Computed values

| formula | space group | theory | result |
|---|---|---|---|
| LaYCu2O2Te2 | P4mm | MACE-MPA-0 (machine-learned potential) | elastic stiffness constant C<sub>44</sub> 17.57 GPa; VRH Poisson's ratio 0.338 |
| Y<sub>3</sub>Zn<sub>2</sub>Al | No. 123 | SevenNet-0 (machine-learned potential) | elastic stiffness constant C<sub>44</sub> 23.26 GPa; VRH Poisson's ratio 0.352; polycrystalline longitudinal elastic wave velocity v<sub>l</sub> 4.169 km/s; polycrystalline transverse sound velocity 1.994 km/s; θ<sub>D</sub>^el 234.2 K |
| Sr<sub>2</sub>SF<sub>2</sub> | No. 164 | PET-MAD-S 1.6+D3(BJ) (machine-learned potential) | elastic stiffness constant C<sub>44</sub> 40.57 GPa; VRH Poisson's ratio 0.260; polycrystalline longitudinal elastic wave velocity v<sub>l</sub> 5.281 km/s; polycrystalline transverse sound velocity 3.010 km/s; θ<sub>D</sub>^el 363.7 K |
| MgTiPtZn | F-43m | DFT (PBEsol) | elastic stiffness constant C<sub>44</sub> 91.38 GPa; directionally averaged bare plasma frequency 2.507 eV; ρ<sub>0λ</sub> averaged over transport directions 20.36 10⁻¹⁶ Ω m²; VRH Poisson's ratio 0.325; polycrystalline longitudinal elastic wave velocity v<sub>l</sub> 4.761 km/s; polycrystalline transverse sound velocity 2.423 km/s |
| FeIr<sub>2</sub>Al<sub>3</sub> | No. 123 | MACE-MPA-0 (machine-learned potential) | elastic stiffness constant C<sub>44</sub> 133.3 GPa; VRH Poisson's ratio 0.270; polycrystalline longitudinal elastic wave velocity v<sub>l</sub> 5.982 km/s; polycrystalline transverse sound velocity 3.358 km/s; θ<sub>D</sub>^el 473.6 K |
| Cd2BiSbO6 | R-3 | SevenNet-0 (machine-learned potential) | elastic stiffness constant C<sub>44</sub> 52.71 GPa; VRH Poisson's ratio 0.314; polycrystalline longitudinal elastic wave velocity v<sub>l</sub> 5.104 km/s; polycrystalline transverse sound velocity 2.658 km/s; θ<sub>D</sub>^el 364.9 K |
| In<sub>4</sub>AsBi<sub>3</sub> | No. 160 | SevenNet-l3i5 (machine-learned potential) | elastic stiffness constant C<sub>44</sub> 10.95 GPa; VRH Poisson's ratio 0.381; polycrystalline longitudinal elastic wave velocity v<sub>l</sub> 2.913 km/s; polycrystalline transverse sound velocity 1.277 km/s; θ<sub>D</sub>^el 128.1 K |
| MgPb<sub>2</sub>Sn<sub>2</sub>Se<sub>5</sub> | No. 160 | PET-OMat-S (machine-learned potential) | elastic stiffness constant C<sub>44</sub> 34.75 GPa; VRH Poisson's ratio 0.295; polycrystalline longitudinal elastic wave velocity v<sub>l</sub> 3.456 km/s; polycrystalline transverse sound velocity 1.864 km/s; θ<sub>D</sub>^el 205.7 K |